an O vacancy near the interface of orthorhombic Hf0.5Zr0.5O2(100) on amorphous SiO2, 5.8 Å into the amorphous SiO2 from interface 2, at a site bonded to 2 Si; HISS (remark: one site in one model; a metastable level in HSE06; the same calculation in HSE06 missed its lab check); transition level above valence band of orthorhombic Hf0.5Zr0.5O2 (+2/+1) 1.83 eV; transition level above valence band of orthorhombic Hf0.5Zr0.5O2 (+1/0) 1.46 eV